Simulation summary

crystal, theory, remark, "ΔE_sub for C replacing Si, with μ(C) = E(CH4, gas) − 2 E(H2, gas) and μ(Si) = E(solid Si) per atom [eV]"
C substituting for one Si atom at a depth of 4.5 Å in Si-terminated CoSi2(111), rev-vdW-DF2, "this method missed its lab check on pure metals; the thin clean slab is slightly more stable with its upper planes slid; a whole plane shifted sideways, so it may depend on the slab's size; in this small cell a structure with slid planes lies lower", 3.92